Li2AlGaI8 (C2), uniaxially strained by +0.75% along [001] by DFT (r2SCAN) -> unit-cell edge length a 9.297 Å, b 11.44 Å, lattice parameter c 9.355 Å, density 3.757 g/cm^3, mean nearest-neighbor separation 2.602 Å, shortest Li–X distance (X in the first shell) 2.790 Å
zircon-type ZrSiO4 by DFT (r2SCAN) -> unit-cell edge length a 6.623 Å, lattice parameter c 5.996 Å, density 4.629 g/cm^3, mean nearest-neighbor separation 1.710 Å, average distance d_avg from Si to the 4 nearest atoms 1.625 Å [experiment: a = 6.59, c = 5.99 Å (zircon), density = 4.6 g/cm³ (zircon, natural zircon sand grains)]
Hf2WAl3 (R-3m), uniaxially strained by -1.5% along [0001] by DFT (r2SCAN) -> unit-cell edge length a 5.279 Å, lattice parameter c 12.90 Å, density 9.946 g/cm^3, mean nearest-neighbor separation 2.773 Å, shortest W–X distance (X in the first shell) 2.636 Å, maximum distance from W to its first-shell neighbors 2.636 Å
antiperovskite PdCu3N by DFT (r2SCAN) -> unit-cell edge length a 3.844 Å, density 9.095 g/cm^3, mean nearest-neighbor separation 2.081 Å
Mg3BN3 (P4/mmm), +1.2% uniaxial strain along [001] by DFT (r2SCAN) -> unit-cell edge length a 3.079 Å, lattice parameter c 7.936 Å, density 2.776 g/cm^3, mean nearest-neighbor separation 1.760 Å, shortest N–X distance (X in the first shell) 1.343 Å, maximum distance from N to its first-shell neighbors 2.177 Å [experiment: Mg3BN3 (hexagonal, Mg3BN3(I), low-pressure phase, P63/mmc): density = 2.39 g/cm³]
NbS (P-6m2) by DFT (r2SCAN) -> unit-cell edge length a 3.300 Å, lattice parameter c 3.314 Å, density 6.638 g/cm^3, mean nearest-neighbor separation 2.525 Å [experiment: a = 3.32, c = 3.23 Å (WC type, S-poor, in equilibrium with Nb, X-ray powder diffraction)]
AlB4P3As2 (R3m), at 1.5 GPa by DFT (r2SCAN) -> unit-cell edge length a 3.381 Å, lattice parameter c 42.27 Å, density 3.725 g/cm^3, mean nearest-neighbor separation 2.015 Å, shortest P–X distance (X in the first shell) 1.950 Å, maximum distance from P to its first-shell neighbors 2.048 Å
Ca6HfS8 (Fm-3m) by DFT (r2SCAN) -> unit-cell edge length a 11.30 Å, density 3.111 g/cm^3, mean nearest-neighbor separation 2.710 Å
RbK2H2F (I4/mmm), (001) biaxial strain, ε = +1.5% by DFT (r2SCAN) -> unit-cell edge length a 4.049 Å, lattice parameter c 16.79 Å, density 2.229 g/cm^3, mean nearest-neighbor separation 2.781 Å, shortest K–X distance (X in the first shell) 2.750 Å, maximum distance from K to its first-shell neighbors 2.865 Å
BaMn2Sn2 (I4/mmm) by DFT (r2SCAN) -> unit-cell edge length a 4.752 Å, lattice parameter c 11.77 Å, density 6.055 g/cm^3, mean nearest-neighbor separation 2.964 Å, shortest Ba–X distance (X in the first shell) 3.675 Å, maximum distance from Ba to its first-shell neighbors 3.782 Å
Ga3VO7 (R3m) by DFT (r2SCAN) -> unit-cell edge length a 8.073 Å, lattice parameter c 6.941 Å, density 4.731 g/cm^3, mean nearest-neighbor separation 1.795 Å, shortest Ga–X distance (X in the first shell) 1.856 Å, maximum distance from Ga to its first-shell neighbors 2.031 Å
galena (PbS) by hybrid DFT (HSE06) -> unit-cell edge length a 5.968 Å, density 7.475 g/cm^3, mean nearest-neighbor separation 2.984 Å, shortest S–X distance (X in the first shell) 2.984 Å, maximum distance from S to its first-shell neighbors 2.984 Å [experiment: a = 5.935 Å, density = 7.596 g/cm³ (galena, calculated from lattice constants, X-ray cell)]
ordered BaS0.5Se0.5 (R-3m), uniaxially strained by -0.8% along [0001] by hybrid DFT (HSE06) -> unit-cell edge length a 4.617 Å, lattice parameter c 22.41 Å, density 4.644 g/cm^3, mean nearest-neighbor separation 3.238 Å, shortest Ba–X distance (X in the first shell) 3.220 Å, maximum distance from Ba to its first-shell neighbors 3.290 Å
AgCuGa2Te3S (Cm), -1.5% biaxial strain in the (001) plane by DFT (r2SCAN) -> unit-cell edge length a 8.325 Å, b 8.150 Å, lattice parameter c 7.376 Å, density 5.768 g/cm^3, mean nearest-neighbor separation 2.434 Å, shortest Cu–X distance (X in the first shell) 2.275 Å
RuPd5 (P-62m), uniaxially strained by -1.5% along [11-20] by DFT (r2SCAN) -> unit-cell edge length a 4.755 Å, lattice parameter c 4.530 Å, density 11.99 g/cm^3, mean nearest-neighbor separation 2.688 Å, shortest Pd–X distance (X in the first shell) 2.666 Å, maximum distance from Pd to its first-shell neighbors 2.789 Å
ZnSnS3 (R-3) by r2SCAN+D3(BJ) -> unit-cell edge length a 6.359 Å, lattice parameter c 18.16 Å, density 4.391 g/cm^3, mean nearest-neighbor separation 2.321 Å